Crystal & Space group & Functional & Remark & Average volume per atom [Å³ per atom] \\
\hline
La1 Rh1 Sc1 & P4/nmm & vdW-DF2 & doubtful: it relaxed to a cell whose proportions differ from the given one's by over 8% & 25.8 \\